Q: What does MS1 give for a neutral Ta vacancy defect (next to 8 Ta) in Ta3W (P4/mmm) (periodic cell with 32 atoms)?
A: The average DOS within approximately ±0.4 eV of the Fermi level is 1.013 states/eV per atom.

Task: estimate the hybrid DFT (HSE06) result for the (100) facet of Cu2InGaSe2Te2 (C2) (slab thickness = 8.8 Å).
Answer: ionization potential 5.15 eV

Task: estimate the rVV10 result for MnNb2S6 (C2/m) (remark: not the ground state).
Answer: wavenumber of the lowest-lying optical phonon at the Brillouin zone centre (negative if imaginary) 77.46 1/cm

Q: What does DFT-PBEsol give for the (010) facet of Ru3GaAl2 (Cmmm) (slab thickness = 6.3 Å)?
A: The work function is 4.84 eV.

Q: What does SOGGA give for Cu2FeGe3 (Cmmm)?
A: The average DOS within approximately ±0.4 eV of the Fermi level is 0.606 states/eV per atom, the spin polarisation of the electronic states near the Fermi level is -5.24 % and the maximum local spin moment is 0.672 μ_B.

Q: What does DFT-PBEsol give for Y4PtZn2Al (R-3m)?
A: The C33 is 153.4 GPa, the C44 is 37.26 GPa, the Poisson's ratio from the Hill-averaged bulk and shear moduli is 0.293, the polycrystalline longitudinal sound velocity is 4.358 km/s, the isotropic aggregate VS is 2.357 km/s and the θD^el is 281.1 K.

Task: estimate the AM05 result for a neutral Ga vacancy defect (4-fold site) in VGa2O4 (Imma) (periodic cell with 28 atoms).
Answer: average DOS within approximately ±0.4 eV of the Fermi level 0.479 states/eV per atom, net spin magnetisation per cell 0.015 μ_B and maximum local spin moment 1.792 μ_B

Task: estimate the PBEsol+DMFT result for Mo-site Li in Cr3Si-type Mo3Pt (substitution level 1/24).
Answer: largest screened d-shell local moment in the paramagnetic phase 0.169 μ_B and largest equal-time local magnetic moment of any d shell 1.812 μ_B

Q: What does rev-vdW-DF2 give for TiS3 (P21/m)?
A: The formation energy is -1.18 eV/atom.

Q: What does PBEsol+DMFT give for Sc5Fe (C2/m)?
A: The largest screened d-shell local moment in the paramagnetic phase is 0.185 μ_B, the largest equal-time local magnetic moment of any d shell is 1.688 μ_B and the m*/m_band is 1.040.

Task: estimate the DFT-PBEsol result for the (100) surface of Ta3Mo5 (I4mm) (9.0 Å film).
Answer: work function 4.62 eV

Task: estimate the r2SCAN+SOC result for the (100) facet of IrRh3 (I4/mmm) (slab thickness = 7.6 Å).
Answer: work function 5.23 eV

Task: estimate the PBEsol+DMFT result for Ti substituting for Ru in RuTlF6 (R-3) (1 in 4).
Answer: largest screened d-shell local moment in the paramagnetic phase 2.653 μ_B and largest equal-time local magnetic moment of any d shell 2.864 μ_B

Task: estimate the BEEF-vdW result for C-site Si (next to 2 Ti and 4 Zr) in ZrTi2C3 (I4/mmm) (substitution level 1/15).
Answer: average DOS within approximately ±0.4 eV of the Fermi level 0.179 states/eV per atom

Task: estimate the DFT (LDA) result for Na2LiMoO3F3 (R3).
Answer: computed band gap 4.10 eV

Task: estimate the DFT (r2SCAN) result for a neutral Au vacancy defect in Mg3Pt2Au (P4/mmm) (54-atom supercell, elemental reference states) (remark: doubtful).
Answer: formation enthalpy 1.03 eV

Task: estimate the hybrid DFT (HSE06) result for InGaAl4Sb6 (P1).
Answer: computed largest gap near EF 1.215 eV and computed E_gap (HOMO-LUMO) 1.215 eV

Task: estimate the OFR2 result for CoSe2 (C2/m).
Answer: average DOS within approximately ±0.2 eV of the Fermi level 0.336 states/eV per atom

Task: estimate the DFT-PBEsol result for B-site O in Mn5B2Ge (Fmmm) (substitution level 1/8).
Answer: average DOS within approximately ±0.4 eV of the Fermi level 0.929 states/eV per atom, spin polarisation of the electronic states near the Fermi level 19.49 %, net spin magnetisation per cell 30.28 μ_B and maximum local spin moment 2.058 μ_B

Q: What does DFT-PBEsol give for vanadium-site P in palmierite-type Sr3V2O8 (substitution level 1/8)?
A: The substitutional energy is -0.31 eV.

Q: What does WC give for the (100) facet of MoRu6 (C2/m) (slab thickness = 8.4 Å)?
A: The average DOS within approximately ±0.2 eV of the Fermi level is 1.128 states/eV per atom.

Q: What does DFT (r2SCAN) give for Ga substituting for Pt in CaPtF6 (R-3) (1 in 4)?
A: The net spin magnetisation per cell is 1 μ_B and the maximum local spin moment is 0.148 μ_B.

Task: estimate the revTPSS result for As substituting for Ge (site 4 of 9) in SnGe9Si2 (Cm) (1 in 27) (remark: doubtful: it includes the strain energy of another functional's geometry).
Answer: substitutional energy 0.50 eV

Q: What does DFT (r2SCAN) give for RhNiAl2 (P4/mmm)?
A: The lattice parameter a is 4.024 angstrom and the c-axis lattice parameter is 9.353 angstrom.

Task: estimate the r2SCAN+SOC result for Pt-site Ag in SrPtAl6 (P4/mmm) (substitution level 1/4).
Answer: substitutional energy 2.83 eV

Task: estimate the BEEF-vdW result for the (110) facet of GeTe2 (I-42d) (slab thickness = 10.3 Å).
Answer: ionization potential 5.25 eV

Q: What does DFT-PBEsol give for Ba3Fe2O8 (R-3m)?
A: The spin polarisation of the electronic states near the Fermi level is 43.80 % and the maximum local spin moment is 2.138 μ_B.

Task: estimate the DFT (r2SCAN) result for NiWP2 (P63/mmc).
Answer: average DOS within approximately ±0.2 eV of the Fermi level 0.252 states/eV per atom

Task: estimate the WC result for Ca4SnGeTe6 (C2/m).
Answer: computed band gap 1.07 eV

Q: What does DD-PBE0 give for Ag-site In in Ag2O3 (Fdd2) (25% In doping)?
A: The computed largest gap near EF is 1.227 eV and the computed E_gap (HOMO-LUMO) is 1.227 eV.

Task: estimate the hybrid DFT (HSE06) result for Ag2Fe2Rh8Al3Ga (I4/mmm) (remark: doubtful: it includes the strain energy of another functional's geometry).
Answer: mixing energy relative to AgFeRh4Al2 and AgFeRh4Ga2 in the P4/mmm structure 4.106 meV/atom

Q: What does DFT (r2SCAN) give for Mg3Y2Lu2Co2 (P2/m)?
A: The formation energy is -0.09 eV/atom.